Relaxed structures from a DFT study of these cases:
- an O vacancy with added H near the interface of amorphous ZrO2 on amorphous Al2O3
- an O vacancy near the interface of amorphous ZrO2 on amorphous Al2O3

They can include metastable forms and reference structures, such as a clean host or a free molecule. Learned potentials proposed many of the starting structures, and made any amorphous part.

A periodic cell (Al52HO157Zr40, charge +3), relaxed in r2SCAN:
250
Lattice="11 0 0 0 11 0 0 0 23.5601" pbc="T T T"
O 0.681 4.529 0.107
Zr 10.993 6.566 0.156
Zr 1.092 9.482 0.308
Zr 4.583 2.259 0.437
O 2.299 0.15 0.537
O 9.579 3.104 0.509
O 3.805 5.378 0.505
O 6.95 7.202 0.543
Zr 8.091 1.795 0.779
O 9.901 8.226 0.974
Zr 7.926 8.891 0.993
Zr 4.396 10.003 1.059
O 1.368 7.64 1.444
O 8.498 10.923 1.401
O 4.286 7.749 1.454
O 0.81 1.921 1.633
O 7.425 4.949 1.565
O 6.218 9.787 1.767
Zr 5.38 5.756 1.894
O 4.286 1.041 2.007
O 4.981 3.644 2.046
Zr 10.976 3.784 2.12
O 10.168 5.785 2.078
O 0.588 9.959 2.271
O 6.94 1.615 2.584
Zr 2.015 0.597 2.748
O 3.204 9.82 2.744
Zr 10.623 8.172 2.909
O 1.653 4.278 2.976
O 8.458 8.944 3.077
Zr 8.346 5.343 3.327
Zr 2.958 7.868 3.277
O 3.934 6.097 3.387
O 6.665 6.659 3.388
Zr 7.41 10.764 3.365
Zr 5.181 2.326 3.594
O 9.528 3.588 3.598
O 1.184 7.059 3.936
O 3.269 1.6 4.119
O 9.019 0.693 4.247
O 6.998 3.935 4.215
O 9.422 6.977 4.329
O 0.982 0.73 4.503
Zr 2.709 4.824 4.521
O 6.065 9.588 4.465
O 4.459 3.845 4.741
O 10.956 9.046 4.819
Zr 7.478 7.93 4.862
Zr 8.367 2.511 5.033
O 6.475 1.505 5.212
O 3.433 8.251 5.26
Zr 10.392 10.827 5.51
O 1.725 3.349 5.621
Zr 0.096 7.145 5.747
O 8.538 9.546 5.728
O 7.558 6.013 5.767
Zr 2.373 1.408 5.975
Zr 5.932 4.693 5.974
O 1.7 5.835 6.059
Zr 4.815 9.443 6.13
O 4.216 0.413 6.293
O 10.065 1.978 6.287
O 10.227 5.387 6.435
O 4.275 5.843 6.478
O 6.471 8.288 6.645
O 7.754 3.517 6.728
O 1.428 10.826 6.821
O 4.92 3.219 7.204
Zr 0.725 4.151 7.201
O 1.035 8.058 7.319
Zr 5.832 1.371 7.405
Zr 2.953 6.913 7.44
Zr 8.489 5.348 7.604
Zr 7.913 9.504 7.649
O 10.014 10.427 7.566
O 7.843 0.745 7.654
O 1.599 2.364 7.929
O 9.006 7.536 7.916
O 3.692 8.755 7.971
O 5.87 10.304 7.967
O 6.438 5.316 8.056
Zr 9.58 1.588 8.238
O 10.024 3.75 8.432
Zr 0.805 9.826 8.384
O 1.519 5.599 8.52
O 4.007 0.965 8.914
Zr 5.102 4.198 8.995
O 6.196 2.425 9.249
O 3.925 6.188 9.42
O 0.061 0.715 9.516
Zr 4.378 10.009 9.496
O 3.202 3.674 9.724
O 8.673 5.62 9.652
O 8.658 9.499 9.661
Zr 2.244 1.727 9.769
O 2.212 10.433 9.905
Zr 9.55 7.479 9.954
O 8.983 2.159 10.128
O 0.456 8.44 10.065
O 5.952 8.464 10.134
Zr 2.094 5.228 10.384
O 0.865 3.633 10.631
Zr 9.624 4.045 10.62
O 5.768 10.898 10.832
Zr 4.771 7.13 11.029
Zr 5.64 1.877 11.111
O 5.543 4.138 11.073
O 10.787 6.017 11.094
O 3.61 8.778 11.162
Zr 7.379 9.669 11.217
Zr 10.189 0.89 11.435
O 3.706 1.723 11.441
O 8.548 7.86 11.632
Zr 1.599 9.173 11.578
O 1.305 1.416 11.779
O 8.225 0.41 11.968
O 3.031 6.21 12.012
O 8.285 4.407 12.154
O 6.303 6.503 12.237
O 10.209 2.728 12.298
Al 6.576 4.735 12.321
O 10.967 10.126 12.264
Al 0.916 3.151 12.392
Al 2.795 1.26 12.903
O 6.487 2.178 12.939
Al 10.768 6.212 12.866
Al 7.646 7.34 13.139
O 0.761 4.785 13.21
O 0.975 7.564 13.184
O 7.048 9.094 13.159
O 2.192 10.496 13.332
Al 8.139 1.355 13.545
O 2.228 2.871 13.591
O 9.143 6.267 13.687
O 4.303 0.65 13.771
Al 2.83 6.581 13.795
O 9.831 0.689 13.916
H 0.669 8.197 13.982
O 6.645 4.596 14.088
O 3.567 8.21 14.071
Al 0.368 10.679 14.061
Al 8.43 4.541 14.2
Al 5.642 1.566 14.396
Al 3.646 10.034 14.429
O 8.669 2.81 14.48
O 4.427 5.865 14.509
O 7.032 0.484 14.725
Al 6.884 9.705 14.806
Al 1.529 4.096 14.864
O 6.83 7.335 14.892
O 0.292 9.198 15.004
Al 10.226 2.099 15.132
Al 4.946 7.557 15.124
O 0.835 1.118 15.158
O 2.001 5.837 15.233
Al 5.389 4.612 15.312
O 5.218 9.473 15.364
O 10.826 3.832 15.485
O 5.203 2.792 15.604
O 8.277 9.232 15.816
O 3.133 10.852 15.936
O 8.424 5.22 15.98
Al 8.213 7.316 16.1
Al 2.194 1.351 16.247
O 2.373 3.194 16.181
O 9.973 7.099 16.378
O 9.557 1.249 16.536
Al 10.226 5.196 16.625
Al 0.101 8.458 16.58
Al 9.071 10.518 16.712
O 4.301 7.305 16.757
O 5.811 4.934 17.046
Al 2.269 6.266 16.989
O 1.628 7.918 17.339
Al 4.266 10.346 17.252
Al 5.472 2.388 17.388
Al 7.595 4.718 17.521
O 0.706 5.513 17.529
O 5.325 0.697 17.639
O 7.194 2.903 17.574
O 7.322 7.167 17.644
O 10.406 9.808 17.607
Al 8.492 1.776 17.806
O 7.933 0.089 17.916
O 2.485 1.549 17.945
Al 5.561 7.598 17.944
Al 2.503 3.398 17.978
O 9.536 4.397 18.119
O 3.155 5.184 18.087
O 5.434 9.312 18.154
O 2.888 10.094 18.403
O 4.362 3.168 18.584
Al 4.859 4.977 18.639
Al 2.069 8.661 18.879
Al 6.68 10.343 18.879
O 1.11 3.551 19.12
Al 0.117 5.057 19.215
O 7.555 5.161 19.264
O 5.26 6.597 19.329
Al 10.636 10.41 19.336
O 9.132 2.107 19.366
Al 7.945 7.02 19.436
Al 2.61 0.53 19.471
O 9.667 6.914 19.639
O 7.534 8.916 19.617
O 0.785 0.658 19.708
Al 8.754 3.891 19.806
O 0.575 8.997 19.759
O 1.052 6.256 20.204
O 2.966 7.948 20.192
O 6.61 0.472 20.31
Al 0.898 2.326 20.379
O 5.261 4.444 20.442
O 2.659 2.025 20.488
O 9.387 10.777 20.511
Al 3.884 3.24 20.612
Al 10.935 7.585 20.592
Al 8.205 1.293 20.707
O 10.212 4.273 20.739
O 3.674 10.665 20.766
O 7.759 3.052 21.043
Al 2.622 6.335 21.024
Al 5.707 6.091 21.126
O 7.218 7.024 21.149
Al 7.17 8.765 21.331
O 2.896 4.56 21.361
Al 3.908 8.919 21.367
Al 5.196 0.324 21.474
O 4.968 2.253 21.635
O 5.591 9.406 21.692
Al 6.306 3.471 21.839
O 4.322 6.968 21.896
O 0.372 2.418 22.089
O 0.064 8.106 22.294
Al 9.483 10.614 22.266
O 8.44 1.015 22.468
Al 10.293 3.871 22.539
O 6.362 5.087 22.541
O 8.317 9.309 22.554
O 1.972 6.417 22.747
O 9.361 5.525 22.928
O 0.02 10.959 23.018
Al 2.455 4.561 23.136
O 3.102 8.907 23.059
O 5.055 0.364 23.253
O 2.705 2.786 23.448
Al 1.223 1.534 23.455
O 6.527 2.718 23.505
Al 7.695 5.709 23.498
Al 3.469 7.103 23.531

A periodic cell (Al52HO157Zr40, charge +3), relaxed in r2SCAN:
250
Lattice="11 0 0 0 11 0 0 0 23.5601" pbc="T T T"
O 0.71 4.504 0.108
Zr 0.017 6.533 0.175
Zr 1.126 9.461 0.284
Zr 4.614 2.221 0.417
O 2.329 0.127 0.522
O 9.607 3.077 0.511
O 3.832 5.363 0.514
O 6.954 7.186 0.513
Zr 8.109 1.779 0.791
O 9.888 8.166 0.999
Zr 7.927 8.864 1.025
Zr 4.42 9.987 1.059
O 1.383 7.639 1.439
O 8.519 10.903 1.399
O 4.304 7.734 1.459
O 0.848 1.905 1.629
O 7.452 4.944 1.56
O 6.231 9.774 1.793
Zr 5.408 5.725 1.886
O 4.303 1.015 1.993
O 5.001 3.613 2.036
Zr 0 3.759 2.127
O 10.197 5.741 2.08
O 0.604 9.958 2.251
O 6.955 1.593 2.584
Zr 2.03 0.573 2.745
O 3.221 9.798 2.749
Zr 10.656 8.193 2.905
O 1.676 4.264 2.986
O 8.476 8.953 3.095
Zr 8.378 5.342 3.326
Zr 2.995 7.852 3.283
O 3.97 6.078 3.395
O 6.697 6.671 3.363
Zr 7.437 10.761 3.395
Zr 5.197 2.291 3.582
O 9.55 3.58 3.607
O 1.207 7.091 3.927
O 3.305 1.528 4.131
O 9.052 0.707 4.248
O 7.017 3.925 4.195
O 9.451 6.986 4.316
O 0.983 0.729 4.488
Zr 2.746 4.804 4.525
O 6.064 9.587 4.474
O 4.477 3.8 4.728
O 10.966 9.057 4.829
Zr 7.497 7.933 4.855
Zr 8.385 2.51 5.036
O 6.495 1.485 5.209
O 3.452 8.224 5.3
Zr 10.407 10.826 5.533
O 1.764 3.325 5.629
O 7.589 6.009 5.714
Zr 0.108 7.151 5.739
O 8.537 9.577 5.713
Zr 5.953 4.685 5.932
Zr 2.369 1.377 5.969
O 1.696 5.826 6.019
Zr 4.836 9.447 6.151
O 10.091 2.006 6.304
O 4.208 0.412 6.371
O 10.239 5.386 6.412
O 4.262 5.804 6.421
O 6.488 8.29 6.646
O 7.774 3.536 6.717
O 1.388 10.817 6.81
O 4.982 3.225 7.19
Zr 0.718 4.131 7.169
O 1.054 8.051 7.323
Zr 5.852 1.376 7.437
Zr 2.971 6.929 7.368
Zr 8.503 5.365 7.574
Zr 7.915 9.528 7.646
O 10.004 10.433 7.597
O 7.858 0.768 7.651
O 1.58 2.335 7.948
O 9.017 7.556 7.896
O 6.446 5.375 7.97
O 3.723 8.739 7.969
O 5.885 10.302 8.004
Zr 9.601 1.603 8.257
O 10.031 3.788 8.442
Zr 0.8 9.813 8.417
O 1.553 5.574 8.466
O 4.113 1.011 9.047
Zr 5.189 4.233 8.961
O 6.253 2.46 9.262
O 3.975 6.178 9.407
Zr 4.347 9.994 9.522
O 0.043 0.712 9.561
O 3.288 3.609 9.604
O 8.574 5.639 9.623
O 8.553 9.499 9.672
Zr 2.216 1.672 9.781
O 2.232 10.481 9.815
Zr 9.463 7.509 9.957
O 8.99 2.187 10.129
O 0.347 8.495 10.09
O 5.874 8.478 10.198
Zr 2.243 5.137 10.255
O 0.933 3.647 10.633
Zr 9.577 4.112 10.612
O 5.658 10.885 10.955
Zr 5.501 1.887 11.058
O 5.499 4.183 11.052
O 10.618 6.049 11.093
Zr 4.715 7.134 11.063
O 3.451 8.7 11.132
Zr 7.318 9.705 11.27
Zr 10.126 0.928 11.469
O 3.581 1.779 11.506
O 8.489 7.902 11.677
Zr 1.46 9.06 11.739
O 1.218 1.403 11.853
O 8.153 0.458 11.96
O 8.238 4.453 12.141
O 2.989 6.022 12.07
O 10.176 2.837 12.282
Al 6.529 4.752 12.312
O 6.247 6.531 12.258
O 10.85 10.128 12.318
Al 0.881 3.136 12.352
H 1.523 5.276 12.722
Al 10.646 6.421 12.825
O 6.372 2.212 12.896
Al 2.687 1.284 12.978
O 1.035 7.537 13.041
O 0.704 4.904 13.129
Al 7.564 7.383 13.182
O 6.966 9.132 13.214
O 2.093 10.466 13.379
Al 8.049 1.437 13.522
O 2.186 3.011 13.557
O 9.086 6.327 13.706
O 9.787 0.821 13.832
Al 2.824 6.652 13.823
O 4.172 0.705 13.862
O 6.617 4.652 14.072
O 3.578 8.252 14.061
Al 0.259 10.736 14.079
Al 8.388 4.599 14.196
Al 5.558 1.622 14.395
O 8.613 2.871 14.474
Al 3.568 10.053 14.458
O 4.402 5.938 14.554
O 6.969 0.557 14.692
O 6.781 7.319 14.924
Al 6.839 9.797 14.859
O 0.862 1.237 15.04
Al 1.566 4.065 14.951
Al 10.196 2.168 15.079
O 1.986 5.826 15.219
Al 4.942 7.606 15.163
Al 5.388 4.689 15.311
O 10.823 3.898 15.404
O 5.168 9.527 15.414
O 10.789 9.68 15.396
O 5.16 2.906 15.542
O 8.2 9.229 15.827
O 8.42 5.237 15.974
O 2.978 10.737 15.975
Al 8.188 7.364 16.111
O 2.38 3.149 16.214
Al 2.145 1.293 16.272
O 9.965 7.122 16.372
O 9.631 1.256 16.487
Al 10.213 5.227 16.611
Al 9.304 10.453 16.559
Al 0.046 8.491 16.691
O 4.317 7.379 16.807
Al 2.244 6.266 16.997
O 5.83 4.939 17.053
Al 4.306 10.313 17.196
O 5.231 0.768 17.31
Al 5.464 2.437 17.299
O 1.619 7.937 17.331
O 7.209 2.871 17.507
Al 7.617 4.675 17.504
O 0.695 5.52 17.521
Al 8.483 1.69 17.733
O 7.345 7.174 17.676
O 7.991 0.009 17.785
O 10.333 9.723 17.817
O 2.429 1.516 17.967
Al 2.52 3.362 18.003
Al 5.597 7.634 17.988
O 9.552 4.372 18.085
O 3.165 5.181 18.058
O 5.536 9.368 18.179
O 2.968 10.069 18.429
O 4.367 3.159 18.565
Al 4.868 4.981 18.628
Al 2.11 8.657 18.888
Al 6.904 10.227 18.89
O 1.125 3.558 19.127
Al 0.11 5.066 19.221
O 7.589 5.119 19.249
O 9.104 2.056 19.308
O 5.285 6.59 19.342
Al 8.016 6.952 19.441
Al 10.659 10.38 19.435
Al 2.634 0.502 19.486
O 9.751 6.818 19.633
O 7.684 8.839 19.67
O 0.813 0.632 19.772
Al 8.781 3.83 19.768
O 0.649 8.979 19.838
O 6.661 0.426 20.247
O 1.101 6.222 20.216
O 3.018 7.913 20.18
Al 0.934 2.323 20.383
O 5.301 4.419 20.422
O 2.696 2.019 20.475
Al 3.932 3.217 20.602
Al 10.989 7.546 20.611
O 9.399 10.774 20.572
Al 8.229 1.271 20.698
O 10.225 4.221 20.725
O 3.697 10.648 20.792
O 7.8 3.025 21.04
Al 2.669 6.31 21.029
Al 5.735 6.058 21.124
O 7.271 6.956 21.156
Al 5.252 0.281 21.442
O 2.951 4.538 21.367
Al 7.224 8.693 21.365
Al 3.946 8.897 21.357
O 5.022 2.213 21.608
O 5.643 9.367 21.644
Al 6.347 3.441 21.834
O 4.361 6.944 21.902
O 0.404 2.402 22.094
O 0.08 8.072 22.317
Al 9.471 10.612 22.326
O 8.411 1 22.48
Al 10.313 3.847 22.535
O 6.376 5.052 22.543
O 8.338 9.278 22.591
O 2.005 6.394 22.75
O 9.387 5.498 22.924
O 0.028 10.944 23.042
Al 2.486 4.54 23.136
O 3.139 8.884 23.051
O 5.102 0.322 23.235
O 2.741 2.765 23.439
Al 1.253 1.517 23.453
O 6.548 2.703 23.508
Al 7.716 5.694 23.482
Al 3.502 7.084 23.531

A periodic cell (Al52HO157Zr40, charge +3), relaxed in r2SCAN:
250
Lattice="11 0 0 0 11 0 0 0 23.5601" pbc="T T T"
O 0.701 4.502 0.171
Zr 0.015 6.542 0.204
Zr 4.598 2.201 0.39
Zr 1.073 9.442 0.355
O 2.284 0.122 0.539
O 9.573 3.102 0.534
O 3.796 5.356 0.525
O 7.03 7.224 0.518
Zr 8.103 1.783 0.79
O 10.034 8.247 1.047
Zr 8.016 8.879 1.026
Zr 4.483 9.961 1.074
O 8.58 10.914 1.398
O 1.483 7.571 1.509
O 4.34 7.701 1.455
O 0.827 1.919 1.635
O 7.425 4.966 1.568
O 6.305 9.778 1.753
Zr 5.364 5.718 1.913
O 4.354 0.986 1.965
O 4.998 3.602 1.998
O 10.21 5.817 2.132
Zr 0.023 3.765 2.174
O 0.668 9.883 2.349
O 6.973 1.581 2.572
Zr 2.043 0.541 2.688
O 3.284 9.783 2.753
Zr 10.696 8.048 3.036
O 8.524 8.905 3.099
Zr 2.963 7.823 3.247
O 1.57 4.209 3.256
Zr 8.346 5.34 3.336
O 3.914 6.059 3.411
O 6.655 6.672 3.397
Zr 7.536 10.769 3.421
Zr 5.221 2.316 3.536
O 9.515 3.602 3.572
O 3.281 1.584 4
O 9.168 0.779 4.125
O 1.29 7.021 4.083
O 6.977 3.912 4.152
O 9.437 6.947 4.394
O 6.091 9.556 4.385
O 1.028 0.728 4.451
O 4.421 3.812 4.657
Zr 2.69 4.894 4.729
Zr 7.508 7.942 4.836
O 10.928 8.961 4.949
Zr 8.421 2.513 5.012
O 6.61 1.421 5.166
O 3.517 8.322 5.346
Zr 10.457 10.841 5.468
O 8.464 9.783 5.582
O 7.569 5.993 5.693
Zr 2.47 1.399 5.826
Zr 5.889 4.722 5.85
O 1.932 3.333 5.993
Zr 10.933 7.119 6.068
Zr 4.947 9.623 6.077
O 4.319 0.555 6.174
O 10.019 1.935 6.29
O 10.215 5.124 6.339
O 1.657 5.871 6.345
O 4.219 5.868 6.27
O 6.575 8.375 6.645
O 7.626 3.495 6.679
O 1.443 10.967 6.831
O 4.936 3.298 7.069
Zr 3.079 7.272 7.154
Zr 5.926 1.571 7.374
Zr 0.698 4.171 7.439
O 1.176 8.174 7.391
Zr 8.45 5.316 7.497
Zr 7.941 9.724 7.545
O 10.061 10.425 7.494
O 9.411 7.411 7.559
O 7.898 0.844 7.812
O 5.918 10.467 7.839
O 6.344 5.417 7.939
O 3.784 9.042 7.919
Zr 9.763 1.544 8.283
O 0.894 2.293 8.409
O 9.75 3.749 8.493
Zr 0.934 9.947 8.463
O 4.091 1.267 8.743
O 2.861 4.065 8.774
Zr 4.932 4.381 8.841
O 0.62 5.745 8.775
O 6.172 2.754 9.243
O 3.682 6.518 9.205
O 8.586 5.818 9.517
O 8.596 9.226 9.467
Zr 4.402 10.261 9.459
O 10.727 0.281 9.691
Zr 2.421 1.987 9.716
O 2.324 10.817 9.701
Zr 9.736 7.449 9.83
O 5.865 8.603 10.145
O 8.862 2.076 10.153
Zr 1.987 5.55 10.155
O 0.627 8.414 10.178
O 6.056 0.108 10.535
Zr 9.368 4.171 10.511
Zr 6.91 1.903 10.892
O 1.791 3.759 10.89
Zr 4.635 7.226 10.94
O 4.927 4.832 10.952
O 3.544 9.018 11.097
Zr 7.415 9.573 11.107
O 10.659 5.835 11.153
O 7.583 4.032 11.408
Zr 10.316 0.905 11.522
O 3.871 2.028 11.467
H 4.005 2.976 11.63
O 8.692 7.841 11.571
O 1.377 1.46 11.731
O 8.246 0.43 11.946
O 2.795 6.607 11.87
Zr 1.596 8.898 11.936
O 10.366 3.018 11.966
Al 6.235 4.897 12.15
O 6.276 6.665 12.14
Al 1.07 3.294 12.389
O 10.981 10.123 12.367
Al 2.822 1.292 12.873
O 6.526 2.117 12.882
Al 10.737 6.139 12.9
Al 7.673 7.334 13.046
O 7.172 9.112 13.082
O 0.858 7.483 13.244
O 0.883 4.847 13.322
O 2.121 10.522 13.448
O 9.007 5.98 13.475
Al 8.14 1.354 13.587
O 4.282 0.598 13.692
O 2.268 2.854 13.657
O 9.92 0.917 13.78
Al 2.557 6.615 13.763
O 6.548 4.599 13.905
O 3.379 8.223 14.043
Al 0.336 10.749 14.136
Al 5.616 1.535 14.281
O 4.336 5.863 14.347
O 8.686 2.892 14.383
Al 8.258 4.573 14.355
Al 3.621 10.038 14.439
O 7.027 0.473 14.695
Al 6.882 9.689 14.733
O 6.844 7.267 14.794
Al 1.563 4.111 14.934
Al 4.864 7.538 15.005
Al 10.254 2.189 15.145
O 5.21 9.386 15.141
O 0.835 1.209 15.202
Al 5.295 4.618 15.202
O 2.003 5.849 15.324
O 10.745 9.689 15.399
O 5.189 2.797 15.475
O 10.838 3.876 15.538
O 8.169 9.2 15.832
O 8.367 5.222 16.004
O 3.159 10.868 15.959
Al 8.141 7.371 16.091
O 2.417 3.219 16.233
Al 2.205 1.376 16.269
O 9.926 7.101 16.294
O 9.519 1.245 16.44
Al 9.252 10.437 16.569
Al 10.212 5.228 16.654
O 4.313 7.284 16.681
Al 0.011 8.477 16.669
O 5.744 4.869 16.979
Al 2.235 6.302 17.038
Al 5.45 2.466 17.296
O 1.593 7.977 17.344
Al 4.212 10.455 17.358
O 7.196 2.892 17.489
Al 7.539 4.702 17.518
O 5.296 0.786 17.563
O 0.656 5.599 17.584
O 7.284 7.134 17.631
Al 8.431 1.679 17.734
O 10.291 9.699 17.814
O 7.962 10.996 17.796
Al 5.531 7.62 17.901
O 2.456 1.544 17.978
Al 2.498 3.404 18.026
O 9.518 4.42 18.125
O 3.115 5.224 18.143
O 5.434 9.352 18.093
O 2.846 10.111 18.456
O 4.345 3.19 18.566
Al 4.829 4.995 18.63
Al 6.775 10.273 18.836
Al 2.029 8.674 18.924
O 1.078 3.574 19.119
Al 0.069 5.084 19.245
O 9.067 2.063 19.297
O 7.515 5.127 19.253
O 5.261 6.613 19.299
Al 7.93 6.983 19.432
Al 10.604 10.395 19.422
Al 2.554 0.542 19.526
O 7.552 8.86 19.618
O 9.664 6.865 19.659
O 0.739 0.676 19.755
Al 8.737 3.84 19.768
O 0.581 9.003 19.875
O 2.965 7.927 20.19
O 6.612 0.423 20.253
O 1.028 6.242 20.257
Al 0.859 2.365 20.395
O 5.24 4.453 20.439
O 2.628 2.051 20.498
Al 3.882 3.238 20.616
Al 10.913 7.565 20.643
O 9.348 10.776 20.559
Al 8.181 1.27 20.689
O 10.186 4.206 20.744
O 3.641 10.66 20.793
O 7.736 3.024 21.009
Al 2.614 6.318 21.041
Al 5.695 6.085 21.129
O 7.219 6.993 21.149
Al 7.183 8.734 21.344
Al 5.205 0.284 21.433
O 2.889 4.545 21.377
Al 3.889 8.902 21.385
O 4.978 2.229 21.606
O 5.588 9.372 21.644
Al 6.31 3.459 21.836
O 4.308 6.945 21.906
O 0.366 2.415 22.117
O 0.058 8.068 22.346
Al 9.46 10.63 22.313
O 8.403 1.02 22.47
O 6.367 5.075 22.541
Al 10.288 3.854 22.573
O 8.338 9.284 22.565
O 1.965 6.388 22.766
O 9.389 5.513 22.951
O 0.015 10.936 23.048
Al 2.461 4.533 23.149
O 3.102 8.878 23.084
O 5.071 0.314 23.213
O 2.715 2.755 23.444
Al 1.219 1.512 23.458
O 6.532 2.702 23.493
Al 7.705 5.707 23.492
Al 3.456 7.082 23.556
